First-principles data

Calculations on ScTaAl2 (space group Pmn2_1, #31) with PBEsol yield an average DOS within approximately ±0.2 eV of the Fermi level of 0.628 states/eV per atom.
Calculations on a sheet of SbBiSeTe2 (space group R3m, #160) (1 layer) with HSE06@PBE yield a theoretical bandgap of 1.1 eV.
With PBEsol, we obtain for Co3Pd (space group Imm2) a lowest optical phonon frequency at Γ (imaginary shown as negative) of 134.8 cm⁻¹.
With PET-MAD-S 1.6 (machine-learned potential), we obtain for a (100) slab of TaNbN (space group P4/nmm, #129) (7.8 Å film) a surface energy of 2.9 J m⁻².
Calculations on Na2Sr6BiSbO12 (space group R-3) with SevenNet-0+D3(BJ) (machine-learned potential) yield a transverse wave speed c_T in a polycrystalline solid of 2.983 km/s and a θ_D^el of 400.5 K.
With PBEsol, we obtain for Pt substituting for Co (6-fold site) in Zr4Co7Si6 (space group Im-3m) (1 in 14) (remark: doubtful) an average DOS within approximately ±0.4 eV of the Fermi level of 0.440 states/eV per atom.
With PBEsol, we obtain for a Ta substitutional on Cr in BaSrCr2O6 (space group Fm-3m, #225) (1 in 8) (remark: doubtful) an average DOS within approximately ±0.4 eV of the Fermi level of 0.471 states/eV per atom and an electron spin polarization in an energy window around E_F of 15.57 %.
With PBE, we obtain for Sn substituting for In in InP (space group I-4m2) (under +2% of biaxial strain in the (001) plane, 1 in 16) (remark: doubtful: it includes the strain energy of another functional's geometry) an energy of substitution of 0.8 eV.
Calculations on a (010) slab of GeZrO4 (space group Cmmm, #65) (6.7 Å film) with r²SCAN+rVV10 yield an IP of 7.8 eV.
With PBE, we obtain for a (111) slab of fluorite-type barium chloride (4.3 Å film) a surface energy of 0.2 J m⁻².
With PBEsol, we obtain for a neutral Sb-on-As antisite defect (site 6 of 7) in Al8As7Sb (space group Pm, #6) (32-atom cell, from the pure elements) a formation enthalpy of 0.8 eV.
With PBE, we obtain for Cd2Zn3S5 (space group R3m, #160) a lattice parameter a of 3.973 angstrom, a c-axis length of 49.28 angstrom, a density ρ of 4.298 g/cc, a ⟨d_NN⟩ of 2.408 angstrom and a shortest interatomic distance of 2.346 angstrom.
Calculations on a (11-20) film of CaAlSi (about 10 Å thick (on the ordered crystal's own axes)) with PBEsol yield a lattice parameter a of 4.293 angstrom, a unit-cell parameter b of 7.257 angstrom, a ⟨d_NN⟩ of 2.678 angstrom and a thickness excluding van der Waals radii of 8.778 angstrom.
With HSEsol, we obtain for a Cd substitutional on In in a sheet of indium monotelluride (1 in 18) a theoretical widest gap in the density of states around E_F of 1.571 eV, a theoretical HOMO-LUMO gap of 0.318 eV and a maximum local spin moment of 0.091 μB.
Calculations on Cd2Zn4Se3Te3 (space group P3m1, #156) with HSE06@PBE yield a theoretical widest gap in the density of states around E_F of 1.323 eV and a theoretical HOMO-LUMO gap of 1.323 eV.
With MEAM (force field), we obtain for a (001) slab of manganese (space group Fm-3m, #225) (3.5 Å film) a surface energy of 1.5 J m⁻².